Calculated properties

Within LDA, ordered Sn₀.₇₅Ge₀.₂₅Se (space group Cmc2₁, No. 36) (remark: doubtful: it includes the strain energy of another functional's geometry) is found to have an energy of mixing from SnSe and GeSe in the Pnma structure of 3.824 meV/atom.